First-principles data

We ran PET-OMat-S (machine-learned potential) on BaHg2P2 (P-3m1, no. 164) and found that its ΔEf is -0.35 eV atom⁻¹.
We ran MACE-MPA-0 (machine-learned potential) on W2MoN3 (R32) (R32 order with 42% unlike pairs) and found that its ΔEf is -0.31 eV atom⁻¹.
We ran r2SCAN meta-GGA on AgV2Sb3 (P-4m2, no. 115) and found that its ΔEf is 0.02 eV atom⁻¹.
When Li4InVO6 (Cm, no. 8) is calculated with DFT (PBE), the ΔEf is -2.05 eV atom⁻¹.
When ordered Si0.5Ge0.5 (Cc, no. 9) is calculated with PET-OMAD-S (machine-learned potential), the ΔEf is 0.01 eV atom⁻¹.
We ran DFT-LDA on La2TiMnS6 (Fm-3m, no. 225) (remark: doubtful: it includes the strain energy of another functional's geometry) and found that its ΔEf is -1.56 eV atom⁻¹.
We ran DFT (PBEsol) on Fe6GaBi (P-6m2, no. 187) (FM ordering) and found that its ΔEf is 0.16 eV atom⁻¹.
When Na2TiMoO6 (P4/mmm, no. 123) is calculated with WC, the ΔEf is -2.48 eV atom⁻¹.
We ran SevenNet-0 (machine-learned potential) on ordered In0.5GaAl0.5O3 (R3, no. 146) and found that its ΔEf is -2.05 eV atom⁻¹.
When AlB2As3 (Cmcm) is calculated with rev-vdW-DF2, the ΔEf is 0.41 eV atom⁻¹.
When AgInO2 (silver indium oxide) (P4/mmm, no. 123) is calculated with PBE+D3(BJ), the ΔEf is -0.52 eV atom⁻¹.
We ran LAK on PbZnO2 (P4/nmm, no. 129) (remark: doubtful: it includes the strain energy of another functional's geometry) and found that its ΔEf is -1.39 eV atom⁻¹.
When HfSnSi2O8 (I-4, no. 82) is calculated with LAK (remark: doubtful: it includes the strain energy of another functional's geometry), the ΔEf is -2.89 eV atom⁻¹.
When ordered Ga0.5In0.5Sb (Ima2, no. 46) is calculated with PBE+D3, the ΔEf is -0.13 eV atom⁻¹.
We ran DFT-LDA on Al4N2PAs (Imm2, no. 44) and found that its ΔEf is 0.08 eV atom⁻¹.
We ran DFT (PBE) on CaCuOS (Cmcm) and found that its ΔEf is -1.35 eV atom⁻¹.